When the copper gallium silicide Cu$_{37}$Ga$_9$Si$_6$ [R3m] (wavelength: 633, thickness: 10) is calculated with r²SCAN, the average 400–700 nm optical absorption per particle volume for a small spherical nanoparticle in water is 13.2 μm² per μm³, the average 700–1350 nm optical absorption per particle volume for a small spherical nanoparticle in water is 2.7 μm² per μm³ and the ⟨ε$_2$^inter⟩ (λ = 800–2500 nm) is 66.0.

When intermetallic Ca$_5$Sm$_2$Rh [C2/m] (wavelength: 633, thickness: 10) is calculated with PBEsol, the average 400–700 nm optical absorption per particle volume for a small spherical nanoparticle in water is 35.6 μm² per μm³, the average 700–1350 nm optical absorption per particle volume for a small spherical nanoparticle in water is 7.3 μm² per μm³ and the ⟨ε$_2$^inter⟩ (λ = 800–2500 nm) is 27.6.

We ran PBEsol on intermetallic Sr$_6$NiIn$_2$ [P$\bar{6}$2m] (wavelength: 633, thickness: 10) and found that its average 400–700 nm optical absorption per particle volume for a small spherical nanoparticle in water is 33.5 μm² per μm³, its average 700–1350 nm optical absorption per particle volume for a small spherical nanoparticle in water is 6.9 μm² per μm³ and its ⟨ε$_2$^inter⟩ (λ = 800–2500 nm) is 33.2.

When Ga$_3$SiO$_6$ [R$\bar{3}$] is calculated with r²SCAN, the average 400–700 nm optical absorption per particle volume for a small spherical nanoparticle in water is 13.0 μm² per μm³.

When intermetallic Ag$_3$In$_8$Ga [P422] (wavelength: 633, thickness: 10) is calculated with PBEsol, the average 400–700 nm optical absorption per particle volume for a small spherical nanoparticle in water is 6.1 μm² per μm³, the average 700–1350 nm optical absorption per particle volume for a small spherical nanoparticle in water is 1.3 μm² per μm³ and the ⟨ε$_2$^inter⟩ (λ = 800–2500 nm) is 81.2.

When intermetallic ZnAl$_5$ [P6$_3$/mmc] (wavelength: 633, thickness: 10) is calculated with PBEsol, the average 400–700 nm optical absorption per particle volume for a small spherical nanoparticle in water is 2.3 μm² per μm³, the average 700–1350 nm optical absorption per particle volume for a small spherical nanoparticle in water is 0.5 μm² per μm³ and the ⟨ε$_2$^inter⟩ (λ = 800–2500 nm) is 138.7.

When intermetallic SrPd$_2$Al$_2$ [I4/mmm] (wavelength: 633, thickness: 10) is calculated with PBEsol, the average 400–700 nm optical absorption per particle volume for a small spherical nanoparticle in water is 41.6 μm² per μm³, the average 700–1350 nm optical absorption per particle volume for a small spherical nanoparticle in water is 3.2 μm² per μm³ and the ⟨ε$_2$^inter⟩ (λ = 800–2500 nm) is 34.2.

We ran r²SCAN on the palladium gallium vanadium oxide Pd$_2$GaVO$_4$ [R$\bar{3}$m] and found that its average 400–700 nm optical absorption per particle volume for a small spherical nanoparticle in water is 23.8 μm² per μm³.

We ran r²SCAN on Sr3Fe2Nb4O11 [P4/mmm] (wavelength: 633, thickness: 10) and found that its average 400–700 nm optical absorption per particle volume for a small spherical nanoparticle in water is 18.1 μm² per μm³, its average 700–1350 nm optical absorption per particle volume for a small spherical nanoparticle in water is 16.9 μm² per μm³ and its ⟨ε$_2$^inter⟩ (λ = 800–2500 nm) is 7.4.

When the strontium ruthenium silicide Sr$_4$RuSi [P4/nmm] (wavelength: 633, thickness: 10) is calculated with PBEsol, the average 400–700 nm optical absorption per particle volume for a small spherical nanoparticle in water is 45.5 μm² per μm³, the average 700–1350 nm optical absorption per particle volume for a small spherical nanoparticle in water is 8.5 μm² per μm³ and the ⟨ε$_2$^inter⟩ (λ = 800–2500 nm) is 26.1.

We ran PBEsol on intermetallic Ca$_4$LaIr [I4/m] (wavelength: 633, thickness: 10) and found that its average 400–700 nm optical absorption per particle volume for a small spherical nanoparticle in water is 36.6 μm² per μm³, its average 700–1350 nm optical absorption per particle volume for a small spherical nanoparticle in water is 6.5 μm² per μm³ and its ⟨ε$_2$^inter⟩ (λ = 800–2500 nm) is 31.3.

When Al$_2$ReMo$_2$VNb$_2$ [C2] (wavelength: 633, thickness: 10) is calculated with r²SCAN, the average 400–700 nm optical absorption per particle volume for a small spherical nanoparticle in water is 9.2 μm² per μm³, the average 700–1350 nm optical absorption per particle volume for a small spherical nanoparticle in water is 3.7 μm² per μm³ and the ⟨ε$_2$^inter⟩ (λ = 800–2500 nm) is 58.7.

We ran PBEsol on the potassium aluminum oxide K$_6$AlO$_3$ [P$\bar{1}$] (wavelength: 633, thickness: 10) and found that its average 400–700 nm optical absorption per particle volume for a small spherical nanoparticle in water is 8.0 μm² per μm³, its average 700–1350 nm optical absorption per particle volume for a small spherical nanoparticle in water is 52.9 μm² per μm³ and its ⟨ε$_2$^inter⟩ (λ = 800–2500 nm) is 5.8.

We ran r²SCAN on C14 Mn$_2$Ta and found that its average 400–700 nm optical absorption per particle volume for a small spherical nanoparticle in water is 11.0 μm² per μm³.

When intermetallic Ba$_6$NiIn$_2$ [P$\bar{6}$2m] (wavelength: 633, thickness: 10) is calculated with PBEsol, the average 400–700 nm optical absorption per particle volume for a small spherical nanoparticle in water is 27.9 μm² per μm³, the average 700–1350 nm optical absorption per particle volume for a small spherical nanoparticle in water is 6.5 μm² per μm³ and the ⟨ε$_2$^inter⟩ (λ = 800–2500 nm) is 34.0.

When intermetallic RhPdAl$_2$ [Fm$\bar{3}$m] (wavelength: 633, thickness: 10) is calculated with PBEsol, the average 400–700 nm optical absorption per particle volume for a small spherical nanoparticle in water is 26.2 μm² per μm³, the average 700–1350 nm optical absorption per particle volume for a small spherical nanoparticle in water is 7.7 μm² per μm³ and the ⟨ε$_2$^inter⟩ (λ = 800–2500 nm) is 9.7.